First-principles data

## HfZr3O8 [P1]
DFT-PBEsol results
density ρ: 6.949 g/cc
nearest-neighbor distance averaged over all atoms: 2.080 angstrom
lattice constant a: 5.117 angstrom
unit-cell parameter b: 5.201 angstrom
unit-cell parameter c: 5.283 angstrom
Hf–neighbour distance averaged over the 7 closest atoms: 2.134 angstrom

## In9Ga3Se6TeS5 [P31m]
PBE+D3(BJ) results
density ρ: 5.017 g/cc
nearest-neighbor distance averaged over all atoms: 2.567 angstrom
lattice constant a: 6.784 angstrom
unit-cell parameter c: 16.65 angstrom
S–neighbour distance averaged over the 3 closest atoms: 2.536 angstrom
Te–neighbour distance averaged over the 3 closest atoms: 2.810 angstrom